r2SCAN molecular dynamics predicts that the recoil ejection of Si(OH) from the surface of OH/H-terminated Si<sub>0.5</sub>Ge<sub>0.5</sub>(100), OH on dimer Si and H on dimer Ge, on alternate sides of the row (kick along the outward normal to the group Si(OH) as a whole, which has 2 Si-Ge and 1 Si-Si bonds to the surface and whose Si lies 2.13 Å below the highest atom, 1.22 nm² cell at 0 K, one trajectory after a recoil of 8.098 eV) has an out-of-plane translational kinetic energy of the Si(OH) group at time 8.8 fs of 7.16 eV, an out-of-plane translational kinetic energy of the Si(OH) group at time 19.3 fs of 5.00 eV, an out-of-plane translational kinetic energy of the Si(OH) group at time 31.3 fs of 3.16 eV, an out-of-plane translational kinetic energy of the Si(OH) group at time 46.3 fs of 2.35 eV, an out-of-plane translational kinetic energy of the Si(OH) group at time 62.8 fs of 1.84 eV and an out-of-plane translational kinetic energy of the Si(OH) group at time 80.8 fs of 1.38 eV.